Calculated properties

Y4CTe2S (space group P2/m); r²SCAN; mean atoms-in-molecules (AIM) charge on Y 1.73 e; mean atoms-in-molecules (AIM) charge on C -2.43 e; mean atoms-in-molecules (AIM) charge on Te -1.40 e; mean atoms-in-molecules (AIM) charge on S -1.69 e